Calculations on the transition state for the gas-phase ligand-exchange reaction ReF6 + Al(C2H5)3 → Re(C2H5)F5 + Al(C2H5)2F (doublet path) with ωB97X-D3(BJ) yield a r_Re–F (breaking bond) of 1.92 Å, a Mayer bond order for the Re-F bond being cleaved of 0.70, a r_Al–C (breaking bond) of 2.02 Å, a Mayer bond order for the Al-C bond being cleaved of 0.83, a Re-C distance (forming bond) of 3.13 Å and a Mayer bond order of the incipient Re···C bond of 0.25.